First-principles data

free-standing slab model of the (011) surface of polar orthorhombic Pmn2_1 HfO$_2$ containing 5 cation layers, indexed on a 3.4 × 5.1 × 3.8 Å cell, 1×2 cell, with 1 × (O²⁻ added on the positive face and O²⁻ taken off on the negative face) per 87 Å² cell / r2SCAN+rVV10 (remark: not checked against measurements; it may have no barrier to the lower form; only metastable) / layer-resolved ECoN, cation layer 1 from the positive (P+) polar surface 6.0 / layer-resolved ECoN, cation layer 2 from the positive (P+) polar surface 6.5 / layer-resolved ECoN, cation layer 3 from the positive (P+) polar surface 6.7 / layer-resolved ECoN, cation layer 4 from the positive (P+) polar surface 6.8 / layer-resolved ECoN, cation layer 5 from the positive (P+) polar surface 5.7
slab model of the orthorhombic Pca21 ZrO$_2$ (001) surface (free-standing, 6 cation layers), polarization along c, per 27 Å² cell: 4 H$_2$O on each side, 1 H⁺ removed from the positive side and added to the negative side / r2SCAN+rVV10 (remark: not checked against measurements) / layer-resolved ECoN, cation layer 1 from the positive (P+) polar surface 6.7 / layer-resolved ECoN, cation layer 2 from the positive (P+) polar surface 6.8 / layer-resolved ECoN, cation layer 3 from the positive (P+) polar surface 6.8 / layer-resolved ECoN, cation layer 4 from the positive (P+) polar surface 6.8 / layer-resolved ECoN, cation layer 5 from the positive (P+) polar surface 6.7 / layer-resolved ECoN, cation layer 6 from the positive (P+) polar surface 6.8
a free-standing (001) film of 6 cation layers cut from polar orthorhombic (Pca21) Hf0.5Zr0.5O2, polar axis c, Hf and Zr in alternate planes, with 1 HF taken up on each face per 26 Å² cell, faces named by its polarization as cut / r2SCAN+rVV10 (remark: not checked against measurements; the film left that phase as it relaxed, and what it became depends on the search) / layer-resolved ECoN, cation layer 1 from the positive (P+) polar surface 5.9 / layer-resolved ECoN, cation layer 2 from the positive (P+) polar surface 6.7 / layer-resolved ECoN, cation layer 3 from the positive (P+) polar surface 6.8 / layer-resolved ECoN, cation layer 4 from the positive (P+) polar surface 6.8 / layer-resolved ECoN, cation layer 5 from the positive (P+) polar surface 6.7 / layer-resolved ECoN, cation layer 6 from the positive (P+) polar surface 5.9